Simulation summary

compound & symmetry & theory & result \\
\hline
tetragonal BiCa$_{3}$P & #127 & r²SCAN+rVV10 & in-plane (ab) electron effective mass 0.38 m_e; electron effective mass m$_{e}$* along the c direction 0.14 m_e \\
triclinic C$_{10}$H$_{40}$Mn$_{2}$N$_{10}$S$_{6}$Sn$_{2}$ & #2 & r²SCAN+rVV10 & electron eff. mass (10° off the (100) normal) 4.9 m_e; electron effective mass m$_{e}$* (8° off the b-axis) 5.9 m_e; effective electron mass at 8° to the ab-plane normal 21 m_e \\
Li3HfV2S6 & C2/m & DFT (r2SCAN) & b-axis electron effective mass 14 m_e; electron m* at 6° relative to the a axis 30 m_e \\
orthorhombic Sr$_{3}$GeTe$_{4}$ & #31 & r²SCAN+rVV10 & b-axis electron effective mass 0.25 m_e; electron effective mass m$_{e}$* along the c direction 0.26 m_e \\
CH6BeBr3P & Pc & r²SCAN+rVV10 & m$_{e}$* (⊥ bc) 0.66 m_e; b-axis electron effective mass 0.66 m_e; electron effective mass m$_{e}$* along the c direction 1.3 m_e \\
monoclinic Mn$_{2}$NaKF$_{6}$ & #8 & r²SCAN+U & electron effective mass m$_{e}$* at 18° from c 0.55 m_e; effective mass of electrons in the plane perpendicular to that direction 0.54 m_e \\
monoclinic CoBiF$_{5}$ & #15 & r²SCAN+U & electron effective mass m$_{e}$* at 13° to [101] 35 m_e; b-axis electron effective mass 42 m_e \\
monoclinic C$_{16}$H$_{14}$N$_{8}$S$_{2}$ & #14 & r²SCAN+rVV10 & electron eff. mass (2° off the (100) normal) 1.6 m_e; b-axis electron effective mass 3.6 m_e; electron effective mass m$_{e}$* at 2° from c 9.6 m_e \\
hexagonal Os$_{2}$NaCs$_{3}$O$_{9}$ & #194 & DFT (r2SCAN) & electron effective mass m$_{e}$* along the c direction 6.4 m_e \\
orthorhombic NaSiON & #29 & DFT (r2SCAN) & b-axis electron effective mass 0.42 m_e; conduction-band effective mass along a 0.48 m_e; electron effective mass m$_{e}$* along the c direction 0.51 m_e \\
monoclinic Cd$_{2}$Rb$_{2}$Po$_{2}$S & #12 & r²SCAN+rVV10 & b-axis electron effective mass 0.14 m_e; m$_{e}$* (⊥ bc) 0.16 m_e; electron effective mass m$_{e}$* along the c direction 0.23 m_e \\
tetragonal MgAg$_{2}$SiS$_{4}$ & #121 & DFT (r2SCAN) & in-plane (ab) electron effective mass 0.26 m_e; electron effective mass m$_{e}$* along the c direction 0.29 m_e \\